Computed values

1. SrZrRh2 (P4/mmm): r²SCAN formation energy -0.59 eV per atom
2. BaPdGa3 (Cmcm): r²SCAN formation energy -0.62 eV per atom
3. PtP2O7 (P-1): r²SCAN formation energy -1.77 eV per atom
4. CuNiCo4Se8 (F-43m): r²SCAN formation energy -0.36 eV per atom
5. FrAm2Cl8 (C2/m): r2SCAN+rVV10 formation energy -2.20 eV per atom
6. CsAcZnO3 (P2_1/m): r²SCAN formation energy -2.32 eV per atom
7. BaSr2MnSe4 (Cmcm): r2SCAN+rVV10 formation energy -2.00 eV per atom
8. Rb2DyBiSe4 (P2/m): r2SCAN+rVV10 formation energy -1.48 eV per atom
9. LiGeSbF6 (P3): r2SCAN+rVV10 formation energy -2.56 eV per atom
10. ErCo4B4 (P4_2/nmc): r²SCAN formation energy -0.45 eV per atom
11. Sr2LaPaBi4 (P2/m): r2SCAN+rVV10 formation energy -0.95 eV per atom
12. CaAuGe2 (Cmcm): r²SCAN formation energy -0.49 eV per atom
13. Ag2CrH2F8 (C2/m): r2SCAN+U formation energy -1.95 eV per atom
14. Ba8Au3Zn (R-3m): r2SCAN+rVV10 formation energy -0.38 eV per atom
15. Tl3AcPu2Se6 (C2/m): r2SCAN+rVV10 formation energy -1.47 eV per atom
16. Sr2CaAl2Sb4 (C2/m): r2SCAN+rVV10 formation energy -0.84 eV per atom
17. TiV8W3 (P3m1): r²SCAN formation energy -0.04 eV per atom
18. Cd2NiF6 (P4_2/mnm): r2SCAN+U formation energy -2.40 eV per atom
19. C (Immm): r2SCAN+rVV10 formation energy 0.43 eV per atom; vs measured: C (diamond, Fd-3m): formation enthalpy 1.895 kJ/mol (298 K)
20. LaPtTl (P-62m): r²SCAN formation energy -0.93 eV per atom
21. Ca3Pu2ZrN6 (C2/m): r²SCAN formation energy -1.56 eV per atom
22. La3SnTe2 (Immm): r2SCAN+rVV10 formation energy -1.60 eV per atom
23. Cu2Sc2Ge4O13 (P2_1/m): r2SCAN+U formation energy -2.20 eV per atom
24. NiPdZnAl (P4mm): r²SCAN formation energy -0.60 eV per atom